Calculated properties

According to DFT (LDA), the (110) surface of KFe2S3 (space group Cmcm) (13.3 Å film) (remark: doubtful: it includes the strain energy of another functional's geometry) has a surface energy of 0.27 J/m2.

According to DFT (PBEsol), the (100) surface of NbNi3 (space group Pmmn) (4.2 Å film) has a surface energy of 2.45 J/m2.

According to PET-MAD-S 1.6 (machine-learned potential), a (112̄0) slab of AuCuSnBi (space group P3m1, #156) (6.7 Å thick film) has a surface energy of 0.66 J/m2.

At the PET-OMat-S (machine-learned potential) level, the (10-10) surface of Ag3In (space group P-3m1) (10.4 Å film) shows a surface energy of 0.41 J/m2.